{"formula": "ScNbC2", "sg": "R-3m", "case": "(11-20) surface, 6.4 Å film", "xc": "PBEsol", "surface energy per unit area [J m-2]": 3.10}
{"formula": "orthorhombic tantalum(V) oxide (010)", "sg": "Cmmm", "case": "t_film = 19.5 Å", "xc": "MACE-MPA-0 (machine-learned potential)", "surface energy per unit area [J m-2]": 0.69}
{"formula": "trigonal ordered Mg0.5Zn0.5Se (11-20)", "sg": "P3m1", "case": "t_film = 8.3 Å", "xc": "PW91", "remark": "doubtful: it includes the strain energy of another functional's geometry", "surface energy per unit area [J m-2]": 0.37}
{"formula": "Ti2GeSi3", "sg": "C2", "case": "(100) surface, 6.3 Å film", "xc": "PBEsol", "surface energy per unit area [J m-2]": 1.98}
{"formula": "tetragonal Hf2CN (110)", "sg": "P4/mmm", "case": "t_film = 6.9 Å", "xc": "MACE-MPA-0 (machine-learned potential)", "surface energy per unit area [J m-2]": 1.77}
{"formula": "tetragonal ordered Ta0.5Nb0.5C (110)", "sg": "P4/mmm", "case": "t_film = 8.9 Å", "xc": "PBEsol", "surface energy per unit area [J m-2]": 1.78}
{"formula": "rutile-type zirconium oxide (100)", "case": "t_film = 4.9 Å", "xc": "MACE-MPA-0+D3(BJ) (machine-learned potential)", "surface energy per unit area [J m-2]": 1.21, "experiment": "ZrO2 (amorphous): mean surface energy 0.5 J/m² (surface in air, drop solution calorimetry)"}
{"formula": "trigonal Ga3PAsSb (11-20)", "sg": "P3m1", "case": "t_film = 6.2 Å", "xc": "MACE-MPA-0 (machine-learned potential)", "surface energy per unit area [J m-2]": 0.49}
{"formula": "YPd2Sb2", "sg": "P4/nmm", "case": "(100) surface, 8.9 Å film", "xc": "r²SCAN+rVV10", "remark": "doubtful: it includes the strain energy of another functional's geometry", "surface energy per unit area [J m-2]": 0.87}
{"formula": "orthorhombic Hg2CdTe3 (010)", "sg": "Imm2", "case": "t_film = 6.9 Å", "xc": "Stillinger-Weber (force field)", "surface energy per unit area [J m-2]": 0.42}
{"formula": "B11 AgTi (100)", "sg": "P4/nmm", "case": "t_film = 4.3 Å", "xc": "EAM (force field)", "surface energy per unit area [J m-2]": 1.33}
{"formula": "tetragonal WTiO4 (100)", "sg": "P-421m", "case": "t_film = 9.6 Å", "xc": "PET-OMat-S (machine-learned potential)", "surface energy per unit area [J m-2]": 1.14}
{"formula": "CsCaBr3", "sg": "P63/mmc", "case": "(10-10) surface, 20.0 Å film", "xc": "LDA", "remark": "doubtful: it includes the strain energy of another functional's geometry", "surface energy per unit area [J m-2]": 0.12}
{"formula": "GeSc2SeTe3", "sg": "Imm2", "case": "(010) surface, 14.5 Å film", "xc": "r2SCAN", "surface energy per unit area [J m-2]": 0.31}
{"formula": "L12 Cu3Al (111)", "sg": "Pm-3m", "case": "t_film = 8.5 Å", "xc": "PET-OMat-S (machine-learned potential)", "surface energy per unit area [J m-2]": 1.32}
{"formula": "TiWO5", "sg": "Pmn21", "case": "(100) surface, 3.8 Å film", "xc": "r2SCAN", "remark": "doubtful: it includes the strain energy of another functional's geometry", "surface energy per unit area [J m-2]": 0.56}